We ran DFT-HSE06 on KGaPH [P3m1, trigonal] and found that its net moment is 0.00 μB/atom.